Computed values

1. single arsenic vacancy near the interface of fully strained Al$_{0.25}$Ga$_{0.75}$As on (001)-oriented GaAs, 2.1 Å into the Al0.25Ga0.75As from interface 1, at a site bonded to 1 Al + 3 Ga: HSE06 (remark: one site in one model; a metastable level; not converged with the cell's size; this method missed its lab check) vertical level above valence band of GaAs (charge -1 to -2) 1.62 eV, relaxation energy after the vertical transition (charge -1 to -2) 0.47 eV, vertical level above valence band of GaAs (charge -2 to -1) 0.72 eV, relaxation energy after the vertical transition (charge -2 to -1) 0.43 eV, mass-weighted displacement ΔQ between the charge states (-1/-2) 6.0 amu^½ Å
2. the gas-phase protolysis Ti(CH3O)3Br + CH3OH → Ti(CH3O)4 + HBr: collision-limit rate theory on ωB97M-V//ωB97X-D3(BJ) (remark: this method missed its lab check on rates; no saddle was found, and the real rate may be far lower; a second search found a slower path, over a saddle) log10 of an upper bound on the rate constant in cm³ molecule⁻¹ s⁻¹ (100 °C, high-pressure limit) -14.8, log10 of an upper bound on the rate constant in cm³ molecule⁻¹ s⁻¹ (200 °C, high-pressure limit) -13.8, log10 of an upper bound on the rate constant in cm³ molecule⁻¹ s⁻¹ (300 °C, high-pressure limit) -13.2, log10 of an upper bound on the rate constant in cm³ molecule⁻¹ s⁻¹ (400 °C, high-pressure limit) -12.7
3. metal–ferroelectric–metal stack (P4mm PbZr$_{0.5}$Ti$_{0.5}$O$_3$ (001) film, TiN (001) electrodes, short-circuited), 16 cation planes thick, ending in (Zr,Ti)O2 below and PbO above, ordered alloy, rock-salt TiN strained to fit the film, abrupt single-domain model: spin-polarized r2SCAN+rVV10 on geometries relaxed without spin (remark: not checked against measurements; the electrode is strained by up to 5.5%) energy difference between the polarities (polarized up minus down) 0.62 J/m²
4. a single Sn adatom on bare RuAl(110): transition-state theory on r2SCAN+rVV10 with rev-vdW-DF2's prefactor (remark: this method missed its lab check on barriers; the program warned about an electronic state; the slab's magnetism may be an artefact) rate per path of hopping in the easiest direction (25 °C) 0.23 s⁻¹, rate per path of hopping in the easiest direction (100 °C) 110 s⁻¹, rate per path of hopping in the easiest direction (250 °C) 110000 s⁻¹, rate per path of hopping in the easiest direction (400 °C) 5.5e+06 s⁻¹